Simulation summary

* two adjacent S vacancies across the layer in suspended single-layer 1T-PtS2: rev-vdW-DF2 (remark: such values missed their lab check) (0/1+) donor level above the valence band 0.18 eV, (0/1+) donor level below the conduction band 1.58 eV, ε(+1/0) vs. vacuum -6.38 eV, (1-/0) acceptor level above the valence band 1.54 eV, (1-/0) acceptor level below the conduction band 0.22 eV, ε(0/-1) vs. vacuum -5.02 eV
* Ru(0001) whose terrace holds 4.0 Cl atoms per nm², etch step *RuO3 + *Cl → RuO3Cl(g) (the Ru is an adatom, and takes Cl from the terrace), 1.01 nm² cell: r²SCAN+rVV10 (remark: not checked against measurements; the product is barely a minimum) ΔE_rxn before desorption of the products 1.18 eV
* InMg [P4/mmm, no. 123], (111) top surface, current in that plane and perpendicular to [1-10], single crystal with fully diffuse surfaces: r²SCAN + a Boltzmann size-effect model (remark: not checked against measurements; its bulk resistivity comes from a calculation that missed its lab check) electrical resistivity at T = 295 K for a square cross-section interconnect line with 5 nm width 20.9 μΩ·cm, electrical resistivity at T = 295 K for a square cross-section interconnect line with 10 nm width 13.5 μΩ·cm, electrical resistivity at T = 295 K for a square cross-section interconnect line with 20 nm width 9.69 μΩ·cm
* polar orthorhombic (Pca21) HfO2 with Yb on 6.25% of the cation sites and compensating vacancies on 1.56% of the O sites, stress-free, one quasi-random Hf30Yb2O63 cell: PBEsol (remark: not checked against measurements) bulk modulus (Voigt–Reuss–Hill average) 215 GPa, G_VRH 105 GPa
* 4H-CSi [P63mc, no. 186], Vac_{Si}–O_{i} complex, 4H polytype, charge -1, spin 1/2, on the hexagonal site of Si, about Cs symmetry, nucleus: Si with 4 C at 1.87 to 1.90 Å, 4.56 Å from the atom with the most spin, mean of 2 alike: r²SCAN on HSE06 geometries (remark: the isotropic part lacks core polarization) ²⁹Si Fermi contact term -11.8 MHz, axial component b of the ²⁹Si hyperfine tensor (A∥ = a + 2b) -1.36 MHz
* bare W(110), reaction Hf(NMe2)4 → C8H23HfN4* + H* (by C-H scission; Hf(NMe2)4 = tetrakis(dimethylamido)hafnium) at a full inhibitor layer of hexafluoroacetylacetone (enol) (bound by Hhfac → C5HO2F6* + ½ H2; 2.0 per nm²), less one molecule per cell,, 1.48 nm² cell: r²SCAN+rVV10 QTAIM charge of the reacting W atom at the transition state 0.11 e, QTAIM charge of the reacting C atom at the transition state 0.04 e, QTAIM charge of the reacting H atom at the transition state -0.06 e
* rutile TiO2 with 1 In for Ti and 1 interstitial H in 8 formula units, lowest arrangement found, stress-free, space group P1, the ideal rutile cell's axes a ≤ b, single domain at 0 K and fixed strain: PBEsol (remark: the same calculation in r2SCAN+rVV10 missed its lab check; undoped rutile TiO2 comes out much too soft) dielectric constant along a between fields of ±1 MV/cm 90.7, induced polarization along the a axis at 1 MV/cm for the stiffer field polarity 7.11 μC/cm2, capacitive energy density at an a-axis electric field of 1 MV/cm with the stiffer polarity 3.33 J/cm³, induced polarization along the a axis at 1 MV/cm for the softer field polarity 8.78 μC/cm2, volumetric energy density on charging to 1 MV cm⁻¹ in the dielectrically softer sense along a 4.40 J/cm³
* α-BeO, B_{Be} defect, in its lowest form at each charge: r2SCAN (remark: not checked against measurements) (1-/1+) transition level above the valence band 6.62 eV, pressure coefficient of the (+1/-1) transition level relative to the valence band maximum 24 meV/GPa, rate of change with pressure of EC − ET for the (+1/-1) level 25 meV/GPa